DFT (r2SCAN) run on ordered AgBiSe0.5S1.5 (space group Imm2) finished: DOS effective mass md* of the conduction band = 0.79 mₑ, effective density of states for electrons at T = 300 K = 1.8e+19 cm⁻³, spacing of the two lowest CBs = 0.08 eV, valence-band hole effective mass = 0.57 mₑ, density of states effective mass of holes = 2.1 mₑ, effective density of states for holes at T = 300 K = 7.4e+19 cm⁻³